Computed values

- alpha-Si3N4 (P31c), vanadium (V, which isn't a vacancy) on Si's site, on the 6c site with 4 N neighbours at a mean 1.74 Å: DFT-HSE06 closest vanadium–nitrogen distance, charge state -2 1.95 angstrom, Δr(V) from the lattice site, q = -2 0.25 angstrom